Crystal  Symmetry  Case  Functional  Remark  Result
Y2SSe2  #71  -  GGA-PBEsol  without LO-TO splitting  highest zone-center phonon frequency 266 cm⁻¹
Hf3S4Se2  #8  -  r²SCAN  -  hole mass (harmonic mean over directions) 0.342 m_e
Sc2InN3  P-3m1  at 2 GPa  GLLB-SC  -  calculated smallest direct gap 3.579 eV
MoPd8  #139  -  GGA-PBEsol  -  bulk modulus 218 GPa
Cu2GaAlSe4  #82  -  r²SCAN  without LO-TO splitting  highest zone-center phonon frequency 348 cm⁻¹
Ga2Al5P7  #44  -  r2SCAN+D4  -  calculated band gap 1.81 eV
SrAuCuSi2  I-4m2  +1.6% uniaxial strain along [001]  GGA-PBEsol  -  calculated band gap 0.00 eV
K2SnH6  #164  -  r²SCAN  -  mean electron effective mass 0.40 electron masses
TiGeAs  #129  -  GGA-PBEsol  -  resistivity at 300 K 20.8 μΩ cm
Ge2Sn3  #160  -  LDA  -  calculated band gap 0.00 eV
cesium hexafluoroaurate  #166  biaxial ε_∥ = -0.5%, (0001) plane  PET-MAD-S 1.6 (machine-learned potential)  -  volume 18.5 Å³ per atom
MgZnCuInS4  I-4  +6.75% shear strain between [001] and [110]  MACE-MPA-0 (machine-learned potential)  -  energy relative to the unstrained cell 11.10 meV/atom; shear stress 2.416 GPa
Ti2V3S4Se6  #156  -  GGA-PBEsol  doubtful: it includes the strain energy of another functional's geometry  formation energy -0.96 eV per atom
TiV2Ru  #71  -  r²SCAN  -  density of states within about 0.2 eV of the Fermi level 0.586 states/eV per atom; mean Fermi velocity 4.695 10⁵ m/s; Drude plasma energy (mean over directions) 5.277 eV; resistivity times mean free path, ρλ (mean over directions) 9.420 10⁻¹⁶ Ω m²
copper aluminum ditelluride  #6  under 1.5 GPa pressure  rVV10  without LO-TO splitting  highest zone-center phonon frequency 328 cm⁻¹
MoZn2Al  #123  -  HSE06  -  elastic Debye temperature 447.4 K
Cd3ZnSe4  #38  [010], [100] shear strain component = +1.2%  Stillinger-Weber (force field)  without LO-TO splitting  highest zone-center phonon frequency 303 cm⁻¹
AgCNTe  #58  -  WC  doubtful: it includes the strain energy of another functional's geometry  formation energy 0.55 eV per atom
In4AsSb3  Pmm2  -  HSE06  -  volume 33.2 Å³ per atom
TiSeTe  #164  -  HSE06+D3(BJ)  -  density of states within about 0.2 eV of the Fermi level 0.288 states/eV per atom
YAgF4  P4/mmm  on the lattice of LaAgF4  HSE06+BSE  -  binding energy of the lowest direct exciton 2.339 eV
Cu3BiTe4  #139  -  r²SCAN  -  formation energy 0.11 eV per atom
MgY2HfO6  #148  -  HSE06  -  calculated band gap 6.19 eV
InSbO3  #160  -  LDA  -  formation energy -1.49 eV per atom
BaNi2Ti2O7  I4/mmm  -  HISS  not the ground state  calculated band gap 3.02 eV
In3GaP2Sb2  #160  -  HSE06  -  shear modulus (Hill average) 31.02 GPa; Young's modulus (Hill average) 78.75 GPa; elastic constant C11 103.2 GPa; elastic constant C12 35.15 GPa; elastic constant C13 30.11 GPa; elastic constant C33 115.1 GPa
MgAsSe2Br  #12  -  r2SCAN+D4  -  calculated band gap 1.41 eV
NaLiAu2Pb2Te4  #3  -2% [100] uniaxial strain  HSE06  -  lattice constant a 7.641 Å; lattice constant b 5.006 Å; lattice constant c 8.245 Å; density 7.202 g/cm³; mean distance to the nearest neighbour 2.788 Å; shortest distance from Te to its first shell of neighbours 2.586 Å
Tl4IrO4  #12  -  MACE-MPA-0 (machine-learned potential)  doubtful: it relaxed to a cell whose proportions differ from the given one's by over 8%  formation energy -0.73 eV per atom
Sr3CaZn2  #123  -  GGA-PBEsol  -  formation energy -0.10 eV per atom
barium orthogermanate  #40  -  SevenNet-l3i5 (machine-learned potential)  -  volume 18.7 Å³ per atom
Sr6SiGeO2  #44  under 1.5 GPa pressure  HSE06  -  calculated band gap 0.56 eV